compound  space group  functional  enthalpy of formation [eV/atom]
SrBiSbO6  P312  r²SCAN+rVV10  -1.8
TaNi₅Bi₂  No. 139  r²SCAN+rVV10  -0.1